{"compound": "InCrTe2 (indium chromium telluride)", "space_group": "R-3m, No. 166", "method": "r2SCAN+rVV10", "total magnetic moment per atom [μB per atom]": 0.00}